Cs2KNp3O12 (R-3m, No. 166) by DFT-r2SCAN -> E_g (r2SCAN, no SOC) 1.20 eV